First-principles data

formula, space group, system, functional, CBM depth below vacuum [eV]
MgTlO6I, "P312, trigonal", "(11-20) surface, d_slab = 10.4 Å", r2SCAN, 6.87
RhSeI, "P2_1/m, monoclinic", "isolated sheet, N = 2 layers", HSE06+D3, 3.93
MgCd2SSe2, "Imm2, orthorhombic", "(100) surface, d_slab = 12.6 Å", HSE12, 3.75
Ra2TeH2, I4/mmm, "(101) surface, 12.7 Å film", HSEsol, 0.72
Zr2N2Te, P63/mmc, "(11-20) surface, 3.7 Å film", r2SCAN+SOC, 4.51
TlSbF6, "C2/m, monoclinic", "(100) surface, d_slab = 15.3 Å", HSE12s, 3.87
Ge2ZrF8, "C2/m, monoclinic", "isolated sheet, 1-layer-thick film", vdW-DF2, 2.80
BaHfSe3, "Cmcm, orthorhombic", "(010) surface, d_slab = 10.7 Å", r2SCAN, 3.85
ScBi3Se6, P21/m, "(010) surface, 6.0 Å film", PBEsol, 4.28
Cu2CdSiSSe3, "Cm, monoclinic", "(010) surface, d_slab = 11.9 Å", HSE06, 4.06
NaLi4NBr2, "R-3m, rhombohedral", "(11-20) surface, d_slab = 9.5 Å", HSE12s, 1.86
BiSbS2I2, "Pmn2_1, orthorhombic", "isolated sheet, 1-layer-thick film", rev-vdW-DF2, 4.17
ZnSb2, P21/c, "(001) surface, 8.6 Å film", HSEsol+SOC, 3.73
monoclinic AlNbO4, -, "(110) surface, d_slab = 3.6 Å", mTASK, 2.05
ZnWN2, "P6_3/mmc, hexagonal", "(11-20) surface, d_slab = 4.3 Å", HSE06, 3.71
TiSiO4, "Cmmm, orthorhombic", "(010) surface, d_slab = 6.3 Å", PBEsol, 6.37